Calculated properties

1T-SnSe2 [P-3m1]; DFT-r2SCAN; median optical transition energy 4.358 eV
Ca₅B₃O₉F [Cm, No. 8]; LAK; median optical transition energy 11.21 eV
CuGaSnSe₄ [Imma, No. 74]; DFT-r2SCAN; median optical transition energy 3.768 eV
barium pyrophosphate [C2/m, No. 12]; DFT-r2SCAN; median optical transition energy 12.71 eV
B4P2AsSb [P3m1]; HLE17; median optical transition energy 5.925 eV
ε-bismuth oxide, under uniaxial strain of -1% in the [100] direction; DFT-r2SCAN; median optical transition energy 6.353 eV
Cd₄ZnS₅ [I4̄m2, No. 119], -2.4% isotropic strain within the (001) plane; DFT-PBEsol; median optical transition energy 5.667 eV; energy relative to the unstrained structure 5.289 meV per atom; half-trace of the in-plane stress tensor (compression negative) -1.407 GPa
PdGeS [Pca21], +1.5% biaxial strain in the (010) plane; DFT-r2SCAN; median optical transition energy 2.231 eV; energy relative to the unstrained structure 6.045 meV per atom; half-trace of the in-plane stress tensor (compression negative) 3.757 GPa